Computed values

compound, space group, functional, Y–P nearest-neighbor distance [Å], Y–Te nearest-neighbor distance [Å]
Y2PTe, R-3m, r2SCAN+rVV10, 2.80, 3.12